compound	space group	method	result
tetragonal K2CaTa2O7	I4/mmm	r2SCAN	electrons per atom (filled shells, K 3p) 6.0; band centre from the valence band top (filled shells, K 3p) -11.92 eV; electrons per atom (filled shells, Ta 5d) 2.4; band centre from the valence band top (filled shells, Ta 5d) -3.79 eV; electrons per atom (filled shells, O 2p) 5.0; band centre from the valence band top (filled shells, O 2p) -2.27 eV
Ru3PdGa4	Pmmm	r2SCAN	mean interband ε2 from 800 to 2500 nm 21
monoclinic SrCaCo	C2/m	r²SCAN+rVV10	largest spin moment within a sphere 1.75 μB
monoclinic La6Ge2BiSe3	C2/m	r²SCAN+rVV10	permittivity at 633 nm (ε1) 6.7; permittivity at 633 nm (ε2) 7.4